Computed values

Compound & Space group & Case & Method & Remark & Surface formation energy [J/m^2] \\
\hline
CsZnInP2 & C2/m & (010) surface plane, 6.2 Å thick layer & r²SCAN & - & 0.53 \\
TiNb2Mo & Fm-3m & (110) surface plane, 9.1 Å thick layer & GGA-PBEsol & - & 2.35 \\
CsNiCl3-type rubidium cobalt trichloride & - & (11-20) surface plane, 13.8 Å thick layer & MACE-MPA-0 (machine-learned potential) & - & 0.18 \\
RuIr & P-6m2 & (11-20) surface plane, 5.4 Å thick layer & r2SCAN+SOC & doubtful: it includes the strain energy of another functional's geometry & 3.41 \\
RbLi2InCl6 & R-3 & (11-20) surface, 9.6 Å film & HSEsol+SOC & doubtful: it includes the strain energy of another functional's geometry & 0.22 \\
Sc2MnRh3 & Cmmm & (010) surface plane, 6.6 Å thick layer & GGA-PBEsol & - & 1.88 \\
CaRhGeSi2 & I4mm & (100) surface, 8.3 Å film & GGA-PBEsol & - & 1.12 \\
PtAuAg2 & P-6m2 & (11-20) surface plane, 5.6 Å thick layer & LDA & doubtful: it includes the strain energy of another functional's geometry & 1.91 \\
RuAl2 & Fddd & (010) surface plane, 6.0 Å thick layer & HSE03 & doubtful: it includes the strain energy of another functional's geometry & 2.64 \\
W2RuIr4Cu & P3m1 & (11-20) surface, 4.1 Å film & MACE-MPA-0 (machine-learned potential) & - & 2.70 \\
SrAu2AgZn2 & P-3m1 & (10-10) surface plane, 7.7 Å thick layer & GGA-PBEsol & - & 1.12 \\
AgTlS & Pnma & (010) surface plane, 8.7 Å thick layer & LDA & doubtful: it includes the strain energy of another functional's geometry & 0.52 \\
BaCoAuP & P4/nmm & (100) surface plane, 3.8 Å thick layer & HSE & doubtful: it includes the strain energy of another functional's geometry & 0.91 \\
Fe4ZnGa & C2/m & (110) surface, 14.0 Å film & BEEF-vdW & doubtful: it includes the strain energy of another functional's geometry & 2.33 \\
WRh & Pmma & (100) surface plane, 6.6 Å thick layer & rev-vdW-DF2 & doubtful: it includes the strain energy of another functional's geometry & 2.98 \\
YPd3Au4 & Immm & (100) surface plane, 5.9 Å thick layer & r2SCAN+SOC & doubtful: it includes the strain energy of another functional's geometry & 1.42 \\
SrPdMnGe2 & I-4m2 & (100) surface plane, 8.5 Å thick layer & HSE & doubtful: it includes the strain energy of another functional's geometry & 1.12 \\
LuFeO3 orthoferrite & - & (100) surface plane, 8.3 Å thick layer & PET-OMat-S (machine-learned potential) & - & 1.27 \\
Mg3Y3Au2Cu & P-62m & (10-10) surface plane, 6.5 Å thick layer & PET-OMAD-S (machine-learned potential) & - & 1.18 \\
SrIrNiSb2 & P4/nmm & (100) surface plane, 11.4 Å thick layer & SevenNet-l3i5 (machine-learned potential) & - & 0.52 \\
HfTa5Mn6 & Cmmm & (010) surface plane, 19.4 Å thick layer & PET-OMat-S (machine-learned potential) & - & 2.77 \\
PtAg3 & I4/mmm & (100) surface plane, 8.1 Å thick layer & r2SCAN+SOC & - & 1.25 \\
Li2CaAg2P2 & R-3m & (11-20) surface plane, 10.6 Å thick layer & SevenNet-l3i5 (machine-learned potential) & - & 0.74 \\
YRuSi & P4/nmm & (100) surface plane, 10.4 Å thick layer & HSE & doubtful: it includes the strain energy of another functional's geometry & 1.88 \\
CaPtAs & P-6m2 & (11-20) surface plane, 8.4 Å thick layer & SG4 & doubtful: it includes the strain energy of another functional's geometry & 1.08 \\
cesium tetrahydroborate & F-43m & (110) surface plane, 12.8 Å thick layer & r²SCAN & - & 0.19 \\
CaFeNiAs2 & I-4m2 & (100) surface plane, 7.9 Å thick layer & HSEsol & not the ground state; doubtful: it includes the strain energy of another functional's geometry & 1.02 \\
PtPdSi2 & P2_1/m & (010) surface plane, 5.3 Å thick layer & GGA-PBEsol & - & 1.65 \\
Au3Sn2Bi2 & C2/m & (110) surface plane, 12.1 Å thick layer & HISS & doubtful: it includes the strain energy of another functional's geometry & 0.63 \\
Hf2IrCo2 & P4/mbm & (101) surface plane, 9.1 Å thick layer & LDA & doubtful: it includes the strain energy of another functional's geometry & 2.65 \\
Ni6Zn2Ge & P-62m & (10-10) surface plane, 5.9 Å thick layer & r²SCAN & - & 1.94 \\
MoMnAs & F-43m & (110) surface plane, 7.9 Å thick layer & r²SCAN & - & 2.31 \\